DFT results

hydroxylated m-HfO2(-111) slab with 2.3 singly coordinated and 2.3 bridge-bonded OH groups per nm² of surface, surface Hf atom (bonded to 6 O, and to O of the adsorbate; 1.6 Å below the adsorbate-free surface's top heavy atom; one of 2 alike) beside the adsorbed product of the step O-Hf(OMe)3* + H2O → O-Hf(OH)(OMe)2* + MeOH (earlier: Hf(OMe)4 monomer binds at O-H and loses OMe as MeOH), surface concentration Γ = 0.76 nm⁻² by r²SCAN ΔSCF on r²SCAN+rVV10 geometries (remark: its lab check passed, but had no case like this; its calibration, in a metal, may not carry over; the product may have lower forms; less sure for a transition metal in a compound) → core-level Hf 4f7/2 binding energy (from the vacuum level of the adsorbate-free surface, calibrated to one measured line) 21.50 eV